bulk solid phase of MgF2 [P42/mnm], etch reaction MgF2(s) + HNMe2(g) → MgF(NMe2)(g) + HF(g); ωB97M-V//r2SCAN+rVV10 (remark: only r2SCAN+rVV10 has a lab check's verdict); overall reaction energy per atom removed: 5.61 eV
(10-10) surface of fluorinated wurtzite-type ZnO, 11.9 F atoms/nm², reaction Zn* + 2 F* + 2 pyridine(g) → Zn vacancy + ZnF2(py)2(g) (py = pyridine) at a top Zn atom (originally bonded to 4 F and 1 O), cell area 1.34 nm²; ωB97M-V//r2SCAN+rVV10 (remark: not checked against measurements; the surface is metastable, as it has a lower form); overall reaction energy per atom removed: 0.59 eV
GaF3(01-12) with one added GaF3 unit, reaction Ga* + 3 F* + 2 Al(CH3)3(g) → GaF(CH3)2(g) + 2 AlF(CH3)2(g) at the added Ga atom (originally bonded to 6 F), 2.01 nm² cell; rev-vdW-DF2//r2SCAN+rVV10 (remark: r2SCAN+rVV10 missed its lab check on which materials etch); overall reaction energy per atom removed: -0.57 eV
fluorinated (010)-oriented beta-phase Ga2O3, fluorine areal density 11.6×10¹⁴ cm⁻², reaction Ga* + 3 F* + 3 SiCl4(g) → Ga vacancy + GaCl3(g) + 3 SiFCl3(g) at a top Ga atom (originally bonded to 3 F and 2 O), cell area 1.37 nm²; ωB97M-V//r2SCAN+rVV10 (remark: r2SCAN+rVV10 missed its lab check on which materials etch; the surface is metastable, as it has a lower form); overall reaction energy per atom removed: 2.15 eV
LaF3(0001), reaction La* + 3 F* + SiCl4(g) → La vacancy + LaF2Cl(g) + SiFCl3(g) at a top La atom (originally bonded to 9 F), 1.33 nm² cell; RPBE//r2SCAN+rVV10 (remark: r2SCAN+rVV10 missed its lab check on which materials etch); overall reaction energy per atom removed: 2.64 eV
fluorinated α-Al2O3(0001), with 15.3 F per nm², reaction Al* + 3 F* + 2 Al(CH3)3(g) → Al vacancy + 3 AlF(CH3)2(g) at a top Al atom (originally bonded to 3 O and 3 F), 1.37 nm² cell; ωB97M-V//r2SCAN+rVV10 (remark: r2SCAN+rVV10 missed its lab check on which materials etch); overall reaction energy per atom removed: 4.11 eV
Cu(s) [Fm-3m], etch reaction Cu(s) + 2 HCl(g) + N2H4(g) → CuCl2(N2H4)(g) + H2(g); r2SCAN+rVV10; overall reaction energy per atom removed: -0.02 eV
F-terminated bixbyite In2O3(111) (3.4 F nm⁻²), reaction In* + 3 F* + CH3OH(g) → In vacancy + InF2(OCH3)(g) + HF(g) at a top In atom (originally bonded to 3 O and 3 F), cell area 1.78 nm²; r2SCAN+rVV10 (remark: this method missed its lab check on which materials etch); overall reaction energy per atom removed: 6.94 eV